First-principles data

compound & symmetry & system & method & remark & result \\
\hline
hydroxylated α-Al₂O₃(0001) (15.3 bridging OH/nm²) & - & band of the symmetric C-H stretch of CH3 bonded to C (one mode per cell) at the reacting site after the step O-H* + Si(nPr)Cl3 → O-Si(nPr)Cl2* + HCl, cell covering 1.4 square nanometres & GGA-PBEsol & the product may have lower forms & ⟨d⟩ of the stretching bonds 1.106 Å \\
surface reaction AlI₃* → AlI₂* + I* over NiAl(110) (Al/Ni termination) at a Me-amd coverage of 3.0 per nm² & - & 1.64 nm² cell, Me-amd: N,N'-dimethylacetamidinate & r²SCAN+rVV10//rev-vdW-DF2 & the same calculation in rev-vdW-DF2 missed its lab check on clean surfaces' barriers; a pose with a barely broken bond is lower; an adsorbed state may be short-lived; it may split as it lands; no saddle, as the path falls straight to the products; the top lies below the separated reactants or products & proposed-path barrier height above the adsorbed initial state -0.20 eV \\
a-In–Ga–Zn–O with cation ratio In:Ga:Zn = 2:1:3 & - & Zn atom (bonded to 4 O; 3.81 Å from the defect) at two interstitial H from a split H2 (charge 0; as one H on metal and a hydroxyl; the metals nearest to either H are Zn at 1.7 Å, Zn at 1.8 Å, Zn at 2.2 Å, In at 2.6 Å and In at 2.8 Å) & LAK on r²SCAN geometries & such values missed their lab check; a learned potential made the glass & ⁶⁷Zn quadrupolar coupling constant C_Q 23.7 MHz \\
amorphous Ga-Zn-O with Ga:Zn = 1:2 & - & O atom (bonded to 1 Ga and 2 Zn; 3.11 Å from the defect) at interstitial H (charge -1; as H on metal; nearest metals Zn at 1.7 Å, Zn at 1.8 Å, Zn at 1.9 Å, Zn at 2.6 Å and Zn at 3.3 Å) & LAK on r²SCAN geometries & such values missed their lab check; a learned potential made the glass; usually not the lowest form at this charge & ¹⁷O quadrupole coupling constant (C_Q) -4.71 MHz \\
added W atom in a-HfO₂ & - & mean of per-cell minimum-energy sites & r²SCAN & not checked against measurements; a learned potential made the glass & (6+/5+) charge transition level above the VBM 1.83 eV; (5+/4+) charge transition level above the VBM 2.38 eV; (4+/2+) charge transition level above the VBM 2.76 eV; (2+/0) charge transition level above the VBM 3.16 eV \\
fluorinated (001) surface of monoclinic HfO₂, 7.6 bridging F per nm², with 0.9 O per nm² subsequently replaced by 2 F each & - & recoil ejection of HfF3 from the surface, one trajectory at a recoil energy of 23.94 eV, collective outward-normal kick to HfF₃ including bridging ligands, 4 Hf-O and 3 F-Hf surface bonds, Hf 2.30 Å below the highest atom, 1.06 nm² cell, 0 K, departing species defined as the kicked atoms and any ligands hanging on them, excluding any that split off & r²SCAN molecular dynamics & may be off, as the trajectory didn't conserve energy well & restoring (binding) force on the ejecting fragment at 109.7 fs 3.50 eV/Å; restoring (binding) force on the ejecting fragment at 132.56 fs 1.93 eV/Å; restoring (binding) force on the ejecting fragment at 155.92 fs 3.80 eV/Å; restoring (binding) force on the ejecting fragment at 183.44 fs 0.95 eV/Å; restoring (binding) force on the ejecting fragment at 214.03 fs 1.34 eV/Å; restoring (binding) force on the ejecting fragment at 246.94 fs 0.66 eV/Å \\
C at an interstitial site near the interface between (0001)-oriented 4H-SiC and its Al₂O₃ overlayer & - & 2.8 Å into the amorphous Al2O3 from interface 1, the Si face, (0001), of 4H-SiC against Al2O3, bonded to 1 Al + 2 O at charge +2, bonded to 2 Al + 1 H + 1 O at charge -2 & r²SCAN & one site in one model; its rebonding leaves an atom further out short of a bond; the defect moves or rebonds away from this site; its depth differs with its charge; the same calculation in HSE06 missed its lab check & defect effective U parameter centered on charge state +1 -0.05 eV \\
single Sc dopant replacing a host atom 1.9 Å under the Pd(100) surface & - & - & BEEF-vdW on rescaled rev-vdW-DF2 geometries & the same calculation in rev-vdW-DF2 missed its lab check on pure metals & substitution energy of Sc for Pd relative to bulk Sc and bulk Pd -3.90 eV; energy of segregation from the corresponding site 3.9 Å deep to this site (negative if favorable) -0.18 eV \\
W(110), with half a layer of O in threefold hollows (2×1) & - & band of the rock of CH3 bonded to N (the highest in wavenumber of 3 such; one mode per cell) at the reacting site after the step SiMe3(NMe2) → SiMe3* + NMe2*, 1.1 nm² cell & GGA-PBEsol & not checked against measurements; the product may have lower forms & infrared intensity I_⊥ (per cell, field perpendicular to the surface plane) 1.8 km/mol \\
one adsorbed indium atom at a step with a triangular microfacet (B type) on the (111) surface of silver & - & - & transition-state theory on RPBE with r²SCAN+rVV10's prefactor & the same calculation in r2SCAN+rVV10 missed its lab check on barriers & hopping rate per path along the step edge, at its foot, at 25 °C 3.2e+09 s⁻¹; hopping rate per path along the step edge, at its foot, at 100 °C 1.1e+10 s⁻¹; hopping rate per path along the step edge, at its foot, at 250 °C 4.5e+10 s⁻¹ \\
aqueous conversion of [CeF3(OH)(H2O)2]⁻ (roughly octahedral, doublet) to [CeF3(OH)]⁻ (tetrahedral, doublet) & - & H₂O(l) used to balance the equation & ωB97M-V/SMD//B3LYP-D4 with no outer waters & not checked against measurements & standard Gibbs free energy change at 25 °C -7.7 kJ/mol \\
HfAu₃ & No. 59 & top-surface normal (010), J ∥ [100], single crystal, p = 0, b > a setting & r²SCAN + a Boltzmann size-effect model & not checked against measurements; its bulk resistivity comes from a calculation that missed its lab check & resistivity at 295 K for a film thickness of 5 nm 50.6 micro-ohm cm; resistivity at 295 K for a film thickness of 10 nm 35.3 micro-ohm cm; resistivity at 295 K for a film thickness of 20 nm 27.9 micro-ohm cm \\